| compound | symmetry | case | functional | result | experimental value |
|---|---|---|---|---|---|
| CuCr2Se3Cl | R-3m | - | r²SCAN+rVV10 | computed minimum direct band gap 0.40 eV | - |
| LiCaAs | Pnma | no spin | PBE | computed minimum direct band gap 1.19 eV | - |
| β-SrCN2 | R-3m | - | HSE06 | computed minimum direct band gap 5.33 eV; density ρ 3.07 g/cc; ΔE vs. competing phases -407 meV atom⁻¹ | - |
| monoclinic Lu$_{2}$O$_{5}$Ti | C2/m | - | HSE06 | computed minimum direct band gap 4.57 eV | - |
| monoclinic Cs$_{4}$PbSn$_{3}$ | Cc | - | HSE06 | computed minimum direct band gap 1.47 eV | - |
| RbKGa<sub>3</sub> | I4/mmm | - | HSE06 | computed minimum direct band gap 0.72 eV | - |
| tetragonal B$_{2}$CaH$_{8}$ | I$\bar{4}$2d | - | HSE06 | computed minimum direct band gap 7.63 eV; density ρ 0.66 g/cc; ΔE vs. competing phases 20 meV atom⁻¹ | B2CaH8 (phase not stated): density 1.069 g/cm³ |
| trigonal Cs$_{2}$F$_{6}$Th | P$\bar{3}$ | - | HSE06 | computed minimum direct band gap 8.53 eV; density ρ 4.80 g/cc | - |
| rhombohedral CsI$_{6}$KSn | R3 | - | HSE06 | computed minimum direct band gap 1.09 eV | - |
| monoclinic Fe$_{2}$O$_{7}$Rb$_{8}$ | P2$_{1}$/c | - | r2SCAN | computed minimum direct band gap 1.63 eV | - |
| monoclinic H$_{4}$Li$_{2}$S$_{3}$ | C2 | - | HSE06 | computed minimum direct band gap 4.63 eV | - |
| hexagonal BrLi$_{2}$NbSe$_{2}$ | P$\bar{6}$m2 | - | HSE06+D3 | computed minimum direct band gap 1.66 eV; density ρ 5.60 g/cc | - |
| rhombohedral AsLa$_{2}$LiO$_{6}$ | R$\bar{3}$ | - | HSE06 | computed minimum direct band gap 6.09 eV | - |
| orthorhombic CaF$_{3}$Li | Cmcm | - | HSE06 | computed minimum direct band gap 9.84 eV | - |
| triclinic Br$_{6}$TaTe$_{2}$ | P$\bar{1}$ | - | HSE06 | computed minimum direct band gap 1.61 eV | - |
| Ba3Br2F4 | I4/mmm | - | PBE0 | computed minimum direct band gap 6.94 eV; density ρ 5.05 g/cc; ΔE vs. competing phases 4 meV atom⁻¹ | - |